N at the Σ5 (210)[001] symmetric tilt grain boundary in fcc Rh, interstitial, 3.1 solute atoms per nm² by DFT-r2SCAN -> shortest N–Rh interatomic distance 2.01 Å, Bader-analysis charge state of the nitrogen solute (negative = electrons gained) -0.89 e, expansion normal to the boundary relative to the clean boundary 0.16 Å
amorphous In-Ga-Zn-O (In:Ga:Zn = 1:3:2), Zn atom (bonded to 5 O; 3.73 Å from the defect) at interstitial H (charge -1; as a hydroxyl; nearest metals Ga at 2.4 Å, Zn at 2.6 Å, In at 2.9 Å, Zn at 3.0 Å and Zn at 3.0 Å) by DFT-r2SCAN (remark: such values missed their lab check; a learned potential made the glass; metals trap two of the electrons, and in HSE06 such forms are almost never as stable as charge +1; includes a lasting rearrangement of the glass) -> ⁶⁷Zn NQCC (C_Q) -17.2 MHz, electric-field-gradient (EFG) asymmetry η 0.72
α-gallium(III) nitride, Sb at the N position, +1 charge state, S = 1/2, symmetry close to C1 by DD-PBE0 on HSE06 geometries -> summed spin population Σρ(Ga) 0.18 electrons, summed spin population Σρ(N) 0.44 electrons, summed spin population Σρ(Sb) 0.38 electrons
reaction N2* → 2 N* on Co/Si-terminated CoSi(100) precovered with 15.4 Si per nm², slab cell with a surface area of 1.17 nm² by harmonic transition-state theory on RPBE//rev-vdW-DF2 (remark: the surface itself rearranges) -> log10(kf/s⁻¹) at 200 °C -7.2, log10(kf/s⁻¹) at 300 °C -4.4, log10(kf/s⁻¹) at 400 °C -2.5, log10 of the reverse reaction rate per site in s⁻¹ at unit coverages and 300 °C -16.1, log10 of the fraction of gas-phase collisions with the surface that lead to reaction at 300 °C -18.3
glassy SiO2 of low density, one triplet O2 molecule, single-cell bottleneck, center-to-nearest-atom distance 3.15 Å in the pristine glass, closest gas–glass approach 3.12 Å between O and O by r2SCAN+rVV10 (remark: the glass is a bond-switching model; the search can miss sites where the gas takes an electron or reacts; the top is approximate, as no saddle converged) -> diffusion jump length λ 2.6 Å, greatest start-to-end displacement of an atom of the glass matrix in the activated hop 0.1 Å, activation energy for that single hop out of the shallower well (coarser computational settings) 0.03 eV, energy barrier for that single jump from its lower-energy side at coarser settings 0.04 eV
2H-aluminum nitride, interstitial Ru by DD-RSH-CAM (remark: a lower state may be missing; this method missed its lab check) -> highest thermodynamically stable charge state 3 e, lowest stable charge state -2 e
heavily chlorine-doped In2O3 (Ia-3) with 4.17% oxygen-site substitution (1.9×10²¹ cm⁻³), neutral dopants on a regular lattice, r2SCAN cell of the dopant-free crystal, SOC off by TASK on r2SCAN geometries (remark: not checked against measurements) -> Fermi level referenced to the CBM in the charged, jellium-compensated undoped cell with as many conduction electrons 1.611 eV
Si(100)-(2×1), with one Cl on each dimer atom, etch step Cl2(g) → Cl (near the surface, with no covalent bond to it) + Cl (on a further Si), with none of the surface's bonds parted (the first reaction of Cl2 near the Si-Ge back bond of (*Ge)SiCl3; once the site has reacted with 2 Cl2; Ge in place of two of the site's Si neighbours), 1.18 nm² cell by HSE06-D3(BJ)//r2SCAN+rVV10 (remark: r2SCAN+rVV10 missed its lab check on barriers; a higher saddle may lie on the way; another bond may react more easily; includes the strain of a crowded layer; the product is barely a minimum) -> reverse activation energy 0.05 eV
adsorbed CH3OH on Al/Ni-terminated NiAl(110) by rev-vdW-DF2 (remark: this method missed its lab check on binding energies) -> ΔG_ads (harmonic approximation, 200 °C, 10 Pa) 0.45 eV, ΔG_ads (harmonic approximation, 300 °C, 10 Pa) 0.68 eV, ΔG_ads (harmonic approximation, 400 °C, 10 Pa) 0.90 eV
Al/Ir-terminated IrAl(110) with one Ir atom 2.3 Å below the surface replaced by Ta by BEEF-vdW on rescaled rev-vdW-DF2 geometries (remark: the same calculation in rev-vdW-DF2 missed its lab check on pure metals) -> substitution energy E_sub (Ta on the Ir site, elemental solid reference states) 1.66 eV, energy change on moving the impurity to this site from an equivalent site 4.4 Å below the surface -1.25 eV
titanium disilicide (#63), one O atom captured by the Ti monovacancy, nearest neighbors of O: 3 Si by r2SCAN+rVV10 on rescaled r2SCAN geometries (remark: not checked against measurements) -> interstitial O–vacancy binding energy without zero-point correction (positive = attractive) 1.05 eV, Eb(O–vacancy) for interstitial O (positive = bound, incl. r²SCAN ZPE) 1.06 eV
Cl at the Σ5 (310)[001] symmetric tilt grain boundary in bcc Mo, substituted for Mo, areal solute concentration 1.27 atoms/nm² by r2SCAN + Landauer transport (remark: this method missed its lab check on pure metals' clean boundaries; may not be converged) -> change in specific resistance relative to the clean grain boundary 0.193 fΩ m², resistance-area product 0.861 fΩ m², ⟨R⟩, average electron reflection probability 51.4 %, ballistic Landauer conductance per unit area 0.5965 ×10¹⁵ S/m²
the reaction CH2NH2* → CHNH2* + H* on Hf/N-terminated HfN(100) by r2SCAN+rVV10//rev-vdW-DF2 (remark: not checked against measurements; the program warned about an electronic state) -> reaction energy for separately adsorbed reactants and products 0.92 eV
copper dialuminide (#140), one Cl atom captured by the Cu monovacancy, Cl with 4 Al and 2 Cu neighbors, one Al having left its site to become an antisite on the Cu sublattice, including vacancy formation, Cl from HCl with H2 as by-product, Cu chemical potential from pure Cu by PBEsol on rescaled r2SCAN geometries (remark: not checked against measurements) -> heat of solution without zero-point correction 2.63 eV, ZPE-corrected solution energy (ZPE from r2SCAN) 2.61 eV
Ga-Zn-O in the amorphous phase (Ga:Zn at. ratio 1:2), Ga atom (neighbours O at 1.82, 1.87 and 1.90 Å; nearest metal Zn at 2.74 Å; 2.55 Å from the defect) with the most spin in its sphere at interstitial H (charge 0; as a hydroxyl; nearest metals Ga at 2.4 Å, Zn at 2.5 Å, Ga at 2.6 Å, Zn at 2.7 Å and Zn at 2.8 Å) by LAK on r2SCAN geometries (remark: not checked against measurements; a learned potential made the glass; the isotropic part lacks core polarization; this form is never the stable one in HSE06) -> isotropic hyperfine coupling a_iso of gallium-69 1796 MHz, smallest-magnitude principal value of the ⁶⁹Ga hyperfine tensor 1728 MHz, intermediate-magnitude principal value of the ⁶⁹Ga hyperfine tensor 1729 MHz, ⁶⁹Ga hyperfine coupling Azz (largest-magnitude principal value) 1932 MHz
amorphous In-Ga-Zn-O (In:Ga:Zn = 10:1:1), In atom (bonded to 5 O; 3.96 Å from the defect) at interstitial H (charge -1; as a hydroxyl; nearest metals Ga at 2.4 Å, In at 2.4 Å, Zn at 2.6 Å, In at 2.8 Å and In at 3.1 Å) by HSE06 on r2SCAN geometries (remark: such values missed their lab check, which had only other elements; a learned potential made the glass; metals trap two of the electrons, and in HSE06 such forms are almost never as stable as charge +1; includes a lasting rearrangement of the glass) -> ¹¹⁵In C_Q 258 MHz
InGaZnO4 in the amorphous phase, Ga atom (bonded to 4 O; to 5 O without the defect; 2.41 Å from the defect) at interstitial H (charge -1; as a hydroxyl; nearest metals Zn at 2.4 Å, Ga at 2.4 Å, Zn at 2.5 Å, In at 2.7 Å and In at 2.8 Å) by HSE06 on r2SCAN geometries (remark: such values missed their lab check; a learned potential made the glass; metals trap two of the electrons, and in HSE06 such forms are almost never as stable as charge +1) -> ⁷¹Ga NMR quadrupolar coupling parameter C_Q -13.6 MHz
isolated neutral S–Ar diatomic system, lowest-energy state found, with respect to the isolated atoms by scalar-relativistic CCSD(T) (remark: not checked against measurements; less sure, as one determinant describes the pair poorly) -> energy relative to the separated atoms at R = 0.15 Å 10228.1 eV, energy relative to the separated atoms at R = 0.2 Å 5876.1 eV, energy relative to the separated atoms at R = 0.25 Å 3718.0 eV
Pca2₁ ZrO2 with 3.12% Sn on the cation sites, zero stress, single Zr31SnO64 SQS, single domain, axis 1 ∥ long axis, axis 3 ∥ P (fluorite reference) by DFT-r2SCAN (remark: not checked against measurements) -> piezoelectric tensor component e33 -1.72 C/m2, piezoelectric tensor component e31 -2.39 C/m2, piezoelectric tensor component e32 -2.07 C/m2, piezoelectric tensor component e15 -0.37 C/m2, piezoelectric tensor component e24 0.67 C/m2
zinc(II) oxide (#186), deformation-type intrinsic stacking fault (I2) on (0001), 2% biaxial compressive strain in the plane, periodic repeat of 48 Å by DFT-r2SCAN (remark: not checked against measurements) -> computed decrease in band gap 0.028 eV, ΔEv relative to the perfect crystal 0.013 eV, CBM shift relative to the perfect crystal -0.015 eV
the 180° domain wall on (100) in polar orthorhombic (Pca21) HfO2, with the tetragonal pattern kept and the polar layers in register, at +2% biaxial strain across the polar axis by r2SCAN+rVV10 (remark: not checked against measurements) -> domain wall energy per unit area 219.3 mJ/m², DW motion barrier for a uniform one-step displacement of the whole wall, O confined to its cation tetrahedron 127.6 mJ/m², ΔP across the domain wall with O confined to its cation tetrahedron 93.4 μC cm⁻², expansion normal to the domain wall 6 pm
bond scission in a free Si(SiCl3) molecule yielding Si and SiCl3 by B2GP-PLYP-D3(BJ)//ωB97X-D3(BJ) (remark: not checked against measurements) -> bond strength (BDE, 0 K) 2.69 eV
otherwise H-terminated Ge(001)-(2×1), reaction SnH4(g) → SnH3* + H* (dissociative adsorption) at the two atoms of one dimer (bare Ge and bare Ge), in-plane supercell area 2.56 nm² by HSE06-D3(BJ)//r2SCAN+rVV10 (remark: not checked against measurements) -> precursor-state adsorption energy before reaction (negative = bound) -0.69 eV, E(product) − E(separated reactants) -2.18 eV
C interstitial near the SiO2/4H-SiC(1-100) interface, 0.1 Å into the amorphous SiO2 from interface 1, bonded to 1 C + 1 O + 1 Si at charge +2, bonded to 1 C + 3 Si at charge -2 by HISS (remark: one site in one model; one charge is only metastable; the same calculation in HSE06 missed its lab check) -> Et − Ev (-1/-2), 4H-SiC 3.92 eV